monoclinic Sn₃Si₅ (C2/c, #15), -2.4% uniaxial strain along [100] / PET-OMat-S (machine-learned potential) / volume per atom: 25.3 Å3/atom
MnFe2Ni3 (Pmmm) / MACE-MPA-0 (machine-learned potential) / ΔE_f: -0.05 eV atom⁻¹
orthorhombic BiAgAsI (Pmc2₁, #26) / SCAN (remark: doubtful: it includes the strain energy of another functional's geometry) / ΔE_f: 0.20 eV atom⁻¹
In2PSb (P4/mmm), on the lattice of In2AsSb / GGA-PBEsol / density of states N(E) averaged over approximately E_F ± 0.2 eV: 0.604 states/eV per atom / avg. Fermi velocity v_F: 7.304 10⁵ m/s